DFT results

[r2SCAN meta-GGA] Sc3Ge2 [P4/mbm]: plasma frequency = 3.1 eV, root-mean-square Fermi velocity = 0.29 ×10⁶ m/s, density of states at the Fermi level for both spins = 0.87 per eV per atom, λ_e-ph = 0.50, electron-phonon coupling parameter for transport = 0.56, λ_tr-weighted median phonon energy = 20 meV
[HSE06 + SOC] Ba₂CaB₆O₁₂ [R3̄], n-type conduction: 300 K Seebeck coefficient when doped to 1e+18 carriers per cubic centimeter = -420 uV/K, 300 K Seebeck coefficient when doped to 1e+19 carriers per cubic centimeter = -228 uV/K, 300 K Seebeck coefficient when doped to 1e+20 carriers per cubic centimeter = -77 uV/K
[r2SCAN meta-GGA] chalcopyrite In₀.₅Ga₀.₅P [I4̄2d], calculated at 600 K: 50% thermal conductivity accumulation frequency = 53 cm⁻¹, 90% thermal conductivity accumulation frequency = 102 cm⁻¹
[r2SCAN meta-GGA] CaSiO₃ [Imma]: average ħω_LO = 95 meV
[r2SCAN meta-GGA] Rb2(H3PO4)(SeO4) [Pc]: root mean square displacement (RMSD) of O along the crystallographic a axis at 298 K = 0.182 angstrom, rms displacement u_rms of O along [010] at T = 298 K = 0.156 angstrom, 298 K rms displacement ⟨u_c²⟩^(1/2) of oxygen atoms = 0.172 angstrom
[r2SCAN meta-GGA] Ba₃GeO₄ [Pmn2₁]: Kurtz–Perry effective second-harmonic generation coefficient d_KP = 1.70 pm/V, largest nonlinear optical coefficient d with fundamental and second harmonic polarised in the same direction = 2.69 pm/V, Miller's ratio = 0.054 pm/V
[PBEsol + SOC] Ta4Nb4Ru [I4/mmm]: phonon cutoff energy = 29 meV
[r2SCAN meta-GGA] LaAg₂Si₂ [I4/mmm]: La-projected mean phonon frequency = 108 cm⁻¹, Ag-projected mean phonon frequency = 101 cm⁻¹, Si-projected mean phonon frequency = 266 cm⁻¹
[PBEsol + SOC] Mg3RhAu2In3 [P-62m]: ρ_a(300 K) = 15 μΩ-cm, ρ_c(300 K) = 29 μΩ-cm
[r2SCAN meta-GGA] TbAsSe [Pnma], calculated at 600 K (remark: metallic, and in good metals electrons carry most of the heat; the lattice part leaves out scattering by electrons, so may be too high): κ_ph = 2.8 W/(m·K), monoisotopic lattice thermal conductivity = 2.8 W/(m·K), lattice thermal conductivity of a polycrystal with 100 nm grains = 2.4 W/(m·K), lattice thermal diffusivity (D_lat) = 1.5 mm²/s, volumetric specific heat at constant volume = 1.82 MJ/(m³ K), anharmonic phonon line width in % of frequency (heat-capacity-weighted average) = 1.7
[r2SCAN meta-GGA] larnite (Ca₂SiO₄): dE_g/dT at 300 K = -1.65 meV/K, ΔE_g(ZPR) = -892 meV, ΔE_g at 300 K relative to the static-lattice gap = -1180 meV, band gap shift ΔE_g at 300 K relative to 0 K = -288 meV, Tr(ε_∞)/3 = 3.10
[r²SCAN + SOC] Sr3O(CO4) [I4/mcm], holes: maximum PF/τ at 300 K = 17 ×10¹⁰ W/(m K² s), maximum PF/τ at 600 K = 44 ×10¹⁰ W/(m K² s), maximum PF/τ at 900 K = 54 ×10¹⁰ W/(m K² s)